| Compound | Space group | System | Method | Remark | Substitution energy [eV] |
|---|---|---|---|---|---|
| Fe5Ge3 | C2/c | iron-site cobalt (Co_Fe) (site 1 of 3), 1 in 20 | DFT (PBEsol) | - | -0.1 |
| Zn8S3Se2Te3 | Pm | selenium-site phosphorus (P_Se) (site 2 of 2), 1 in 4 | mBEEF | doubtful: it includes the strain energy of another functional's geometry | 1.7 |
| SrPdSi3 | I4mm | silicon-site tin (Sn_Si) (5-fold site), 1 in 27 | r²SCAN-L | doubtful: it includes the strain energy of another functional's geometry | 0.2 |
| SiN2 | Pa-3 | Pt substituting for Si, 1 in 8 | LAK | doubtful: it includes the strain energy of another functional's geometry | 4.2 |
| PuH3 | P-3m1 | Zr substituting for Pu, 1 in 12 | r2SCAN meta-GGA | doubtful: it includes the strain energy of another functional's geometry | 0.9 |
| SrNiSn3 | I4mm | strontium-site zirconium (Zr_Sr), 1 in 5 | DFT (PBEsol) | - | 2.2 |
| wurtzite indium arsenide | P6_3mc | indium-site lithium (Li_In), 1 in 18 | HSE06 hybrid DFT | doubtful: it includes the strain energy of another functional's geometry | 1.7 |
| La2Au4ZnGa3 | P-4m2 | gallium-site indium (In_Ga) (5-fold site), 1 in 12 | DFT (PBEsol) | - | 0.4 |
| Sr2Pt6BSb | R-3m | Al substituting for B, 1 in 4 | r2SCAN meta-GGA | - | 0.6 |
| magnesium germanide | P31m | magnesium-site zinc (Zn_Mg) (4-fold site), 1 in 18 | DFT (PBEsol) | - | 0.4 |
| lanthanum(III) tungstate | C2/c | tungsten-site copper (Cu_W) (4-fold site), 1 in 6 | r²SCAN+rVV10 | - | 12.2 |
| Ca2CoTeO6 | P21/c | Sr substituting for Ca, 1 in 8 | HSE06 hybrid DFT | doubtful: it includes the strain energy of another functional's geometry | 0.3 |
| EuZn11 | I4_1/amd | zinc-site nickel (Ni_Zn) (site 1 of 3), 1 in 22 | r2SCAN meta-GGA | - | 0.1 |
| γ′-TaCo3 | - | cobalt-site silver (Ag_Co), 1 in 24 | r2SCAN meta-GGA | - | 1.7 |
| YTiNO2 | I212121 | S substituting for N, 1 in 8 | r²SCAN+D3(BJ)-ATM | - | 1.8 |
| Fe2Al3Si | Fd-3m | aluminum-site germanium (Ge_Al), 1 in 12 | HSE06 hybrid DFT | - | 0.7 |
| CaAl2O4 | P21/m | V substituting for Ca, 1 in 4 | HSE06 hybrid DFT | - | 2.6 |
| 2H-WSe2 | P63/mmc | Li substituting for W, 1 in 18 | rVV10 | doubtful | 2.4 |
| Fe3Ga2 | R-3m | gallium-site mercury (Hg_Ga), 1 in 14 | DFT (PBEsol) | - | 1.6 |
| TiNbGe | I4/mmm | niobium-site tungsten (W_Nb), 1 in 10 | r²SCAN+SOC | doubtful: it includes the strain energy of another functional's geometry | 0.6 |
| La8GeP3Te4 | R-3m | tellurium-site iodine (I_Te) (site 1 of 2), 1 in 8 | PET-MAD-S 1.6 (machine-learned potential) | - | 0.6 |
| In6GaN7 | R-3 | Ti substituting for In, 1 in 12 | WC | doubtful: it includes the strain energy of another functional's geometry | -3.1 |
| MoSi2-type Ti2Pd | I4/mmm | titanium-site silver (Ag_Ti), 1 in 18 | MACE-MPA-0 (machine-learned potential) | - | 1.0 |
| CoGa5 | I4/mcm | gallium-site aluminum (Al_Ga) (2-fold site), 1 in 20 | BEEF-vdW | - | -0.2 |
| lanthanum cuprate | Cmce | oxygen-site phosphorus (P_O) (6-fold site), 1 in 16 | SevenNet-0 (machine-learned potential) | - | 3.7 |
| ZnGePAs | I2_12_12_1 | germanium-site boron (B_Ge), 1 in 8 | TM | doubtful: it includes the strain energy of another functional's geometry | 0.9 |
| Sc3Cu4Si4 | C2/m | silicon-site lead (Pb_Si) (3-fold site), 1 in 12 | DFT (PBEsol) | - | 1.8 |
| In5Ga2As7 | P1 | arsenic-site germanium (Ge_As) (site 7 of 7), 1 in 14 | HSE06 hybrid DFT | - | 1.6 |
| W3MoGeSi7 | Imm2 | tungsten-site niobium (Nb_W) (next to 1 Ge and 9 Si), 1 in 9 | vdW-DF3-opt2 | doubtful: it includes the strain energy of another functional's geometry | -0.5 |
| zinc-blende HgSe | F-43m | Zr substituting for Hg, 1 in 16 | MACE-MPA-0 (machine-learned potential) | - | -1.6 |
| VW2GeSi5 | I4mm | Ta substituting for V, 1 in 4 | r²SCAN+SOC | doubtful: it includes the strain energy of another functional's geometry | 0.2 |
| MgSc4Zr | P4/mmm | Nb substituting for Sc (next to 8 Sc and 4 Zr), 1 in 16 | r²SCAN+SOC | - | 0.3 |